Task: estimate the r2SCAN meta-GGA result for interstitial H in RuZn6 (space group Fm-3m).
Answer: change in total magnetization of the cell upon insertion of one H atom 0.00 μB

Q: What does r2SCAN meta-GGA give for interstitial H in BaCu5P3 (space group Cmcm)?
A: The change in total magnetization of the cell upon insertion of one H atom is 0.00 μB.

Q: What does BEEF-vdW give for interstitial H in CoB (space group Pnma)?
A: The change in total magnetization of the cell upon insertion of one H atom is 0.00 μB.

Task: estimate the r2SCAN meta-GGA result for interstitial H in ZrPdGa2 (space group Cmcm).
Answer: change in total magnetization of the cell upon insertion of one H atom 0.00 μB